Ti2NbV (F-43m) by r²SCAN → Curie-Weiss temperature θ_CW 1190 K
C6H4Cl2CoN2 (Pnma) by r2SCAN+rVV10 → Curie-Weiss temperature θ_CW 27 K